Q: What does r2SCAN meta-GGA give for an O atom (neighbours Zn at 1.92 Å (which has 4 O), In at 2.01 Å (5 O), In at 2.19 Å (2 O); 3.15 Å from the defect) at an O vacancy holding one H (charge -1; as H on metal; the missing O was bonded to 2 In and 1 Ga; nearest metals Ga at 1.9 Å, In at 2.0 Å, In at 3.1 Å, Zn at 3.1 Å and In at 3.8 Å) in amorphous InGaZnO4 of low density (4.75 g/cm³) (remark: such values missed their lab check; a learned potential made the glass; it may ionize in a larger cell; metals trap two of the electrons, and in HSE06 such forms are almost never as stable as charge +1)?
A: The ¹⁷O C_Q is 4.66 MHz and the electric field gradient asymmetry parameter is 0.62.